Calculated properties

## NbZrSi in I4/mmm, spin-orbit: if heavy
phonons alone in r²SCAN, at 300 K results
ρph(300 K) from r2SCAN with any SOC correction: 17.44 μΩ·cm
electronic mean free path ℓ at T = 300 K from r²SCAN, with any spin–orbit coupling correction included: 9.1 nm

## Zn2Ag10La in C2/m, spin-orbit: if heavy
phonons alone in r²SCAN, at 300 K results
ρph(300 K) from r2SCAN with any SOC correction: 20.07 μΩ·cm
electronic mean free path ℓ at T = 300 K from r²SCAN, with any spin–orbit coupling correction included: 8.1 nm

## Ta8Ir in R-3, spin-orbit: if heavy
the Boltzmann equation for a metal (on r²SCAN's electron-phonon coupling, with PBEsol's spin-orbit correction) results
ρph(300 K) from r2SCAN with any SOC correction: 23.72 μΩ·cm
intrinsic (phonon-limited) resistivity along the easy transport direction at 300 K: 22.25 μΩ·cm
resistivity anisotropy ρ_max/ρ_min: 1.23
electronic mean free path ℓ at T = 300 K from r²SCAN, with any spin–orbit coupling correction included: 4.9 nm
r2SCAN Drude scattering time τ of electrons at 300 K, including any SOC correction: 8.7 fs
electrical resistivity of a square nanowire 8 nm wide at 300 K (r2SCAN, with any SOC correction): 33.1 μΩ·cm

## Ti3Ta2C4 in C2/m, spin-orbit: if heavy
the Boltzmann equation for a metal (on r²SCAN's electron-phonon coupling, with PBEsol's spin-orbit correction) results
ρph(300 K) from r2SCAN with any SOC correction: 28.27 μΩ·cm
phonon-limited resistivity at 300 K along the most conductive direction (r2SCAN, with any spin-orbit correction): 26.04 μΩ·cm
maximum-to-minimum directional resistivity ratio from r2SCAN with any spin-orbit coupling correction: 1.17
electronic mean free path ℓ at T = 300 K from r²SCAN, with any spin–orbit coupling correction included: 9.5 nm
r2SCAN Drude scattering time τ of electrons at 300 K, including any SOC correction: 20.8 fs
electrical resistivity of a square nanowire 8 nm wide at 300 K (r2SCAN, with any SOC correction): 53.2 μΩ·cm

## Ag2Pt in Immm, spin-orbit: if heavy
the Boltzmann equation for a metal (on r²SCAN's electron-phonon coupling, with PBEsol's spin-orbit correction) results
ρph(300 K) from r2SCAN with any SOC correction: 4.08 μΩ·cm
phonon-limited resistivity at 300 K along the most conductive direction (r2SCAN, with any spin-orbit correction): 3.23 μΩ·cm
maximum-to-minimum directional resistivity ratio from r2SCAN with any spin-orbit coupling correction: 1.65
electronic mean free path ℓ at T = 300 K from r²SCAN, with any spin–orbit coupling correction included: 32.9 nm
τ_Drude(300 K): 36.5 fs
electrical resistivity of a square nanowire 8 nm wide at 300 K (r2SCAN, with any SOC correction): 8.8 μΩ·cm